compound & space group & method & difference between the lowest direct and fundamental band gaps (E$_{dir}$ − E$_{g}$) in DD-r2SCANH [eV] \\
\hline
AlBO$_{3}$ & I$\bar{4}$m2 & DD-r2SCANH & 0.17 \\
MoS$_{4}$ & P1 & DD-r2SCANH with spin-orbit coupling & 0.03 \\